Ti3Cu (#71) was studied in WC, where its electronic density of states near the Fermi level (within about 0.2 eV) equals 1.608 states/eV per atom and its Fermi-surface average of vF equals 1.921 10⁵ m/s. CaPtAl2 (#160) (on the lattice of BaPtAl2) was studied in WC, where its electronic density of states near the Fermi level (within about 0.2 eV) equals 0.514 states/eV per atom and its Fermi-surface average of vF equals 5.968 10⁵ m/s. Within v2-sregTM, Sc2ZrAlN (#123) is found to have an electronic density of states near the Fermi level (within about 0.2 eV) of 0.514 states/eV per atom. CaLaPdCu (#38) was studied in TPSS, where its electronic density of states near the Fermi level (within about 0.2 eV) equals 0.688 states/eV per atom and its Fermi-surface average of vF equals 3.844 10⁵ m/s. Sc2Zn3Al (#8) was studied in LDA, where its electronic density of states near the Fermi level (within about 0.2 eV) equals 0.734 states/eV per atom. CaNiAg4 (#187) was studied in BLYP, where its electronic density of states near the Fermi level (within about 0.2 eV) equals 0.422 states/eV per atom. Ir3Li (#123) (on the lattice of Ir3Zn) was studied in r²SCAN (remark: doubtful), where its electronic density of states near the Fermi level (within about 0.2 eV) equals 0.673 states/eV per atom. Within r²SCAN, AlB2-type HfB2 (P6/mmm) (+2.25% biaxial strain in the (10-10) plane) is found to have an electronic density of states near the Fermi level (within about 0.2 eV) of 0.093 states/eV per atom, a strain energy per atom of 18.75 meV per atom and an average in-plane stress (σxx + σyy)/2 (tensile > 0) of 12.94 GPa. Hf2Zr2CN (#65) was studied in GGA-PBEsol, where its electronic density of states near the Fermi level (within about 0.2 eV) equals 0.559 states/eV per atom, its polycrystalline shear modulus in the Voigt-Reuss-Hill approximation equals 103.6 GPa, its Hill-averaged Young's modulus equals 262.2 GPa, its direction-averaged Drude plasma frequency equals 3.987 eV, its bulk resistivity × MFP, directional mean equals 13.34 10⁻¹⁶ Ω m² and its ν (Hill average) equals 0.266. Within GGA-PBEsol, La2Rh6BC (#225) (on the lattice of Sm2Rh6BC) is found to have an electronic density of states near the Fermi level (within about 0.2 eV) of 0.493 states/eV per atom. V3W5 (Im-3m) (+1.5% biaxial strain in the (110) plane) was studied in r2SCAN+rVV10, where its electronic density of states near the Fermi level (within about 0.2 eV) equals 0.566 states/eV per atom, its strain energy per atom equals 8.816 meV per atom and its average in-plane stress (σxx + σyy)/2 (tensile > 0) equals 5.939 GPa. Within r²SCAN, Cr3Si-type Nb3Rh (-2% biaxial strain in the (111) plane) is found to have an electronic density of states near the Fermi level (within about 0.2 eV) of 0.684 states/eV per atom, a strain energy per atom of 12.87 meV per atom and an average in-plane stress (σxx + σyy)/2 (tensile > 0) of -6.169 GPa.